monoclinic GaAl7N8 (Cm), Sr replacing Al (Sr(Al)), ordered alloy, Wyckoff position 2a, coordinated by 4 N at an average distance of 1.90 Å
functional: HSE06
dNN(Sr–N) at q = +2: 2.26 angstrom
displacement of Sr from the lattice site in charge state +2: 0.14 angstrom
dNN(Sr–N) at q = +1: 2.28 angstrom
displacement of Sr from the lattice site in charge state +1: 0.16 angstrom
dNN(Sr–N) at q = 0: 2.29 angstrom
displacement of Sr from the lattice site in charge state 0: 0.18 angstrom

orthorhombic Si2CN4 (Aea2), Sr replacing Si (Sr(Si))
functional: HSE06
remark: this charge state isn't settled
dNN(Sr–N) at q = -1: 2.38 angstrom
displacement of Sr from the lattice site in charge state -1: 1.32 angstrom
dNN(Sr–N) at q = -2: 2.38 angstrom
displacement of Sr from the lattice site in charge state -2: 1.15 angstrom